Calculated properties

Ni(EtCp)2 adsorbed on Ni/Si-terminated NiSi(010) (axes b < a < c) by rev-vdW-DF2 -> minimum adsorbate–surface C–Si distance 1.97 angstrom, r_max(C–C), adsorbate-internal bonds 1.56 angstrom, maximum Ni-C bond length within the adsorbate 2.15 angstrom